Simulation summary

Calculations on orthorhombic Ni2InSb (Pmn2_1) with PET-OMat-S (machine-learned potential) yield an atomic volume of 17.0 Å³ per atom.

With GGA-PBEsol, we obtain for a neutral silicon vacancy (site 9 of 9) in trigonal ordered Ge0.25Si0.75 (P3m1) (36 atoms per supercell) an average outward displacement of the defect's nearest neighbors of -0.574 angstrom and a largest displacement of a host atom of 1.981 angstrom.